Simulation summary

Within derived from HSE06 and from r2SCAN's bands fitted to HSE06's (with spin-orbit coupling), Ga5InN6 (Pmc21) (temperature: 300, bands: hse06, carriers: holes, doping: 19) is found to have a calculated band gap with spin-orbit coupling of 2.61 eV. ZnCu8Pb3O8 (P2) was studied in r2SCAN+U, where its calculated band gap with spin-orbit coupling equals 1.37 eV. Within HSE06, Ti7GeO16 (Pmmm) is found to have a calculated band gap with spin-orbit coupling of 3.25 eV, a density of 4.51 g/cm³ and an energy above competing phases of 39 meV/atom. SrPb3Cu8O8 (P-1) was studied in r2SCAN+U, where its calculated band gap with spin-orbit coupling equals 1.43 eV. Within HSE06 (with r2SCAN's spin-orbit coupling added), Ga4ZnSe5 (P-3m1) (gap: HSE06, wavelength: 589, thickness: 500) is found to have a calculated band gap with spin-orbit coupling of 1.71 eV and a calculated excess of the least direct gap over the band gap with spin-orbit coupling of 0.00 eV. Within r2SCAN's bands with HSE06's correction to the gap (with spin-orbit coupling), ordered HgAs1.5P0.5 (P21) (temperature: 600, carriers: holes, doping: 19) is found to have a calculated band gap with spin-orbit coupling of 1.05 eV. Within r2SCANh, Ti2Cu3Na6GeO12 (C2/m) is found to have a calculated band gap with spin-orbit coupling of 2.53 eV, a density of 4.58 g/cm³ and an energy above competing phases of 50 meV/atom. ordered Ge0.875Si0.125O2 (Immm) was studied in HSE06, where its calculated band gap with spin-orbit coupling equals 4.16 eV, its density equals 6.04 g/cm³ and its energy above competing phases equals 32 meV/atom.